{"formula": "Na₂CdSiSeTe₃", "sg": "Cm", "xc": "PBEsol", "remark": "doubtful", "hole eff. mass (directional harmonic avg.) [m_e]": 0.668}
{"formula": "Ti₃VCN", "sg": "Imm2", "xc": "PBEsol", "ΔEf [eV per atom]": -1.00}